DFT (r2SCAN) predicts that GdFeO3-type bismuth nickelate has a density of 9.37 g/cm³, an energy above competing phases of 39 meV/atom, a cohesive energy of 4.23 eV/atom and a states at Fermi level of 0.19 per eV per atom.
DFT (r2SCAN) gives Sr2AuGa3 in P-6m2 a formation energy of -0.64 eV/atom.
DFT-PBE predicts that Na3(BF4)I2 in P2_1, No. 4 has a formation energy of -2.26 eV/atom.
DFT (r2SCAN) gives Ti3Co4Si3 in P3m1 a magnetic moment of 0.00 μB/atom.
r2SCAN+rVV10 gives Ba2Sn3O7(OH)2 in P-1, No. 2 a density of 6.18 g/cm³, an energy above competing phases of 107 meV/atom and a cohesive energy of 4.89 eV/atom.
r2SCAN+U gives Li3Cr2O5 in P1, No. 1 a formation energy of -2.30 eV/atom.
r2SCAN+rVV10 gives NaBiPd2F8 in I422, No. 97 a shear modulus of 29 GPa and a Young's modulus of 77 GPa.
DFT (r2SCAN) gives Nb2PtC in P6_3/mmc, No. 194 a shear modulus of 73 GPa and a Young's modulus of 198 GPa.